## Fe3Co3C in Pbcm
r2SCAN results
max. atomic moment: 2.35 Bohr magnetons
saturation magnetic polarisation J_s: 1.99 T
unsigned degree of spin polarisation at E_F: 62 %
energy of the lowest non-ferromagnetic order relative to the ferromagnetic state: 29 meV per magnetic atom

## Zr₂TiO₆ in Pc, No. 7
r2SCAN results
V/N: 11.3 Å³ per atom

## LiMg7Fe6Te14 in P-3
r2SCAN results
remark: the magnetic order is undecided
max. atomic moment: 3.47 Bohr magnetons
saturation magnetic polarisation J_s: 0.00 T
unsigned degree of spin polarisation at E_F: 2 %
energy of the lowest non-ferromagnetic order relative to the ferromagnetic state: -38 meV per magnetic atom

## CuFe(BO3)2 in R-3
r2SCAN+U results
max. atomic moment: 4.01 Bohr magnetons
saturation magnetic polarisation J_s: 0.40 T
energy of the lowest non-ferromagnetic order relative to the ferromagnetic state: -153 meV per magnetic atom

## MgNb₂N₄ in P3̄m1, No. 164
r2SCAN results
V/N: 12.5 Å³ per atom

## ordered Ge₀.₅Si₀.₅O₂ in P4̄2₁m, No. 113
r2SCAN results
ρ_calc: 5.35 g/cm^3
energy relative to competing phases: 91 meV per atom
cohesive energy E_c: 5.65 eV per atom

## Be₄AlO₄N in R3̄m, No. 166
r2SCAN results
magnetic moment: 0.00 μB per atom

## Li₂RuNbO₆(112̄6) surface in R3, No. 146
r2SCAN results
remark: may be polar
surface energy σ: 1.31 J m-2